First-principles data

Na2LiNb3Rh3In3 (Imm2) by SevenNet-l3i5 (machine-learned potential) (remark: doubtful: it relaxed to a cell whose proportions differ from the given one's by over 8%) => bulk elastic modulus 108 GPa
CuCd2AlSe4 (I-4) by DFT-r2SCAN => bulk elastic modulus 61 GPa
ZnHg3S2Se2 (C2) by Stillinger-Weber (force field) => bulk elastic modulus 64 GPa
Zr6RuSe2 (P-62m) by HSE12s => bulk elastic modulus 131 GPa
LaRh (P21/m) by DFT-r2SCAN => bulk elastic modulus 79 GPa
V3Cr3W2 (C2) by SevenNet-l3i5 (machine-learned potential) => bulk elastic modulus 239 GPa
RuCo2Ni2Si10 (I4/mmm) by DFT-HSE06 => bulk elastic modulus 190 GPa
Al2SeSTe (Cc) by DFT-r2SCAN => bulk elastic modulus 29 GPa
CuAlSeTe (I212121) by DFT-r2SCAN => bulk elastic modulus 62 GPa
Fe3Pt2Ni5 (P2/m) by EAM (force field) => bulk elastic modulus 163 GPa
KLiCu2Cl4 (I222) by DFT (LDA) => bulk elastic modulus 20 GPa
Cu2CdSiSe4 (Aem2) by PET-MAD-S 1.6 (machine-learned potential) => bulk elastic modulus 57 GPa